Simulation summary

With r²SCAN with HSE06 band edges, we obtain for Na substituting for Ca in gamma-Ca3(PO4)2 (6c site (0, 0, 0.2), most favorable growth conditions for this defect) (remark: further charges may be stable) a defect formation enthalpy with the Fermi energy at midgap of -1.19 eV.

With r²SCAN with HSE06 band edges, we obtain for an O vacancy in NdBi2O4Br (space group P4/mmm, tetragonal) (in the growth limit that most favours this defect) (remark: further charges may be stable) a defect formation enthalpy with the Fermi energy at midgap of -0.81 eV.

Calculations on a Mg vacancy in Mg3Al2Si3O12 (space group Ia-3d, cubic) (in the growth limit that most favours this defect) with r²SCAN with HSE06 band edges (remark: further charges may be stable) yield a defect formation enthalpy with the Fermi energy at midgap of 0.37 eV.

With r²SCAN+rVV10 with HSE06 band edges, we obtain for F on Te's site in MgCdTe2 (space group Cm) (site 2a at 0.07 0 0.69, in the growth that favours it most) a defect formation enthalpy with the Fermi energy at midgap of 1.71 eV.

With r²SCAN with HSE06 band edges, we obtain for C substituting for P in ordered Ga0.5Al0.5P (space group R3m, rhombohedral) (lattice site 3a (0 0 0.12), growth environment most favourable for its incorporation) a defect formation enthalpy with the Fermi energy at midgap of 1.03 eV.

Calculations on a H interstitial in orthorhombic AgInS2 (in the growth limit that most favours this defect) with r²SCAN with HSE06 band edges yield a defect formation enthalpy with the Fermi energy at midgap of 0.98 eV.

Calculations on an O vacancy in BaBi2O4 (space group C2/m, monoclinic) (4i site at (0.34, 0, 0.58), under the growth conditions most favorable for the defect) with r²SCAN+rVV10 with HSE06 band edges yield a defect formation enthalpy with the Fermi energy at midgap of 0.27 eV.

With r²SCAN with HSE06 band edges, we obtain for an As vacancy in CdGa4As4S (space group R3m, rhombohedral) (lattice site 3a (0 0 0.05), growth environment most favourable for its incorporation) (remark: further charges may be stable) a defect formation enthalpy with the Fermi energy at midgap of 2.20 eV.

With r²SCAN+rVV10 with HSE06 band edges, we obtain for a Zn vacancy in ordered Cd0.5Zn0.5Se (space group Pmn21, orthorhombic) (in the growth limit that most favours this defect) (remark: further charges may be stable) a defect formation enthalpy with the Fermi energy at midgap of 1.20 eV.

With r²SCAN with HSE06 band edges, we obtain for a Cd vacancy in Cd3BeS4 (space group P-43m, cubic) (in the growth limit that most favours this defect) (remark: further charges may be stable) a defect formation enthalpy with the Fermi energy at midgap of 1.84 eV.

With r²SCAN with HSE06 band edges, we obtain for As substituting for Si in BaRh2Si9 (space group C2/c, monoclinic) (Wyckoff site 4e at 0, 0.75, 0.25, growth conditions giving the lowest defect formation energy) (remark: further charges may be stable) a defect formation enthalpy with the Fermi energy at midgap of 0.94 eV.

With r²SCAN+rVV10 with HSE06 band edges, we obtain for Li on Sr's site in SrSeO3 (space group P21/c) (in the growth that favours it most) (remark: further charges may be stable) a defect formation enthalpy with the Fermi energy at midgap of 0.22 eV.